Calculated properties

MgBeSi2P4 in I-4 was studied in GLLB-SC, where its hole eff. mass (directional harmonic avg.) equals 0.407 m0. Within r2SCAN+D4, Ba2Bi2O5 in #14 is found to have a hole eff. mass (directional harmonic avg.) of 1.462 m0. PbGeTeO6 in #188 (on the lattice of BaGeTeO6) was studied in r2SCAN, where its hole eff. mass (directional harmonic avg.) equals 0.749 m0. Within PBEsol, Ba3GeTe4 in P4/mmm is found to have a hole eff. mass (directional harmonic avg.) of 0.414 m0 and a median optical transition energy of 2.753 eV.